Computed values

Mg monomer on bare GaAs(110) by transition-state theory on PBEsol with r²SCAN+rVV10's prefactor (remark: the same calculation in r2SCAN+rVV10 missed its lab check on barriers) -> site-to-site jump frequency per path along the second-easiest direction at 25 °C 6.7e-07 s⁻¹, site-to-site jump frequency per path along the second-easiest direction at 100 °C 0.0042 s⁻¹, site-to-site jump frequency per path along the second-easiest direction at 250 °C 89 s⁻¹, site-to-site jump frequency per path along the second-easiest direction at 400 °C 22000 s⁻¹